Q: What does PBEsol give for Al₃InAs₃Sb (Amm2)?
A: The average electron effective mass is 0.07 m₀.

Task: estimate the LDA result for the hafnium titanium tin sulfide HfTiSn₂S₈ (P3m1) (remark: doubtful).
Answer: average electron effective mass 1.08 m₀

Q: What does r2SCAN give for C₈H₈I₄ (P2₁/c) (+3% [010] uniaxial strain, lateral dimensions fixed)?
A: The average electron effective mass is 1.84 m₀.

Q: What does LDA give for Sn₃Mg₄GeAs₈ (P1) (uniaxially strained by -1% along [001])?
A: The average electron effective mass is 0.06 m₀.